Within MS0, tetragonal WRu3Si2 in P4/mmm is found to have a mean atomic volume of 13.0 Å³ per atom.

monoclinic Rb2AuAgTe2 in C2/m was studied in PET-OMAD-S (machine-learned potential), where its mean atomic volume equals 39.8 Å³ per atom.

monoclinic SiGeO4 in Cc was studied in PET-OMat-S (machine-learned potential), where its mean atomic volume equals 16.2 Å³ per atom.

Within B3LYP+SOC, hexagonal RbAlPH in P63mc (ε_biax = +1.5% in the (0001) plane) is found to have a mean atomic volume of 23.0 Å³ per atom.